CuHf2P3 [P-4m2] by r²SCAN -> E_form -0.85 eV/atom
Hf2ZrN2 [R-3m] by rev-vdW-DF2 -> E_form -1.69 eV/atom
HfZr5C3N3 [P3m1] by r²SCAN -> E_form -1.38 eV/atom
TaNb5N6 [P-6] by r²SCAN -> E_form -1.35 eV/atom